Crystal	Symmetry	Case	Functional	Remark	Result	experimental value
ThTiO<sub>4</sub>	No. 88	neutral missing oxygen atom (V<sub>O</sub>)	r2SCAN	-	change of the net moment by a vacancy 0.00 μB	-
BaCu2O4	P4/mnc	-	r2SCAN+U	-	density 4.95 g/cm³; energy above competing phases 56 meV/atom	-
Sr<sub>16</sub>Zr<sub>7</sub>PoO<sub>32</sub>	No. 2	-	r2SCAN0	-	calculated band gap 4.4 eV	-
HfMo2In2C2	P63/mmc	-	r2SCAN	-	volume 15 Å³/atom	-
UB<sub>6</sub>O<sub>12</sub>	No. 148	-	r2SCAN	-	mean surface energy of the equilibrium shape 0.42 J/m²; share of the equilibrium shape on its main form of face 52 %; flatness of the equilibrium shape 1.16; elongation of the equilibrium shape 1; sphericity of the equilibrium shape 0.90; formation energy of a 5 nm particle -2.590 eV per atom	-
Sr<sub>2</sub>CaMg<sub>4</sub>Be<sub>2</sub>N<sub>6</sub>	No. 8	-	HSEsol	-	volume 14 Å³/atom	-
CsZr<sub>12</sub>Si<sub>12</sub>Te<sub>7</sub>Se<sub>5</sub>I	No. 38	-	r2SCAN+rVV10	-	volume 22 Å³/atom	-
RbCa<sub>8</sub>Ga<sub>9</sub>Ta<sub>2</sub>WSi<sub>6</sub>O<sub>42</sub>	No. 5	-	r2SCANh	-	volume 12 Å³/atom	-
Tl<sub>2</sub>Ti<sub>2</sub>O<sub>5</sub> (001)	No. 12	-	r2SCAN	-	ionization energy 5.4 eV	-
RbInTe<sub>2</sub> (110)	No. 140	-	r2SCAN+rVV10	-	surface energy 0.3 J/m2	-
InBr	No. 225	-	HSE06	-	energy of formation -0.7 eV/atom	InBr (Cmcm): formation enthalpy -175.3 kJ/mol, or -0.9084 eV/atom (298.15 K)
GaGe<sub>2</sub>Si<sub>15</sub>Te<sub>2</sub> (001)	No. 12	-	r2SCAN+D4	-	ionization energy 4.6 eV	-
Fe<sub>3</sub>Si (110)	No. 225	slab: large	learned potential, on a structure that it relaxed and DFT didn't	-	adsorption energy of COOH by a learned potential, on a structure that it relaxed and DFT didn't -1.30 eV; adsorption energy of HCOO by a learned potential, on a structure that it relaxed and DFT didn't -1.58 eV; adsorption energy of COOH less that of HCOO by a learned potential, on a structure that it relaxed and DFT didn't 0.28 eV	-
TlLaO<sub>2</sub>	No. 166	-	HSE06	-	calculated least direct gap 2.84 eV; calculated band gap with spin-orbit coupling 2.71 eV	-
NaTaN2	R-3m	-	RPA on RPBE's orbitals, for r2SCAN's lowest face	-	surface energy by the RPA 0.99 J/m²	-
NaLi<sub>2</sub>In<sub>4</sub>Rh<sub>5</sub>F<sub>30</sub>	No. 147	-	r2SCAN	-	bulk modulus 45 GPa	-
Zr<sub>2</sub>N<sub>2</sub>Po	No. 15	-	r2SCAN	-	calculated band gap 0.5 eV	-
CaYZnSbO<sub>6</sub>	No. 7	-	r2SCAN+rVV10	-	volume 12 Å³/atom	-
tetragonal scheelite BiVO4	I41/a	-	r2SCAN	-	energy of formation -2.1 eV/atom	-
LiZnBeAlS<sub>4</sub>	No. 7	-	r2SCAN	-	net moment 0.0 μB/atom	-
KLa<sub>8</sub>AlTi<sub>3</sub>Ta<sub>8</sub>O<sub>40</sub>	No. 2	-	r2SCAN	-	shear modulus 26 GPa; Young's modulus 65 GPa	-
Rb<sub>2</sub>BaAu<sub>4</sub>	No. 122	-	r2SCAN	-	density 7.41 g/cm³; energy above competing phases 134 meV/atom; cohesive energy 2.86 eV/atom	-
β-cristobalite-type GeO<sub>2</sub> (101)	No. 122	-	r2SCAN	may be polar	surface energy 2.0 J/m2	-
SrCu<sub>2</sub>O<sub>2</sub>	No. 71	-	HSE06	-	calculated band gap 2.6 eV	SrCu2O2 (I41/amd): band gap 3.3 eV (298 K)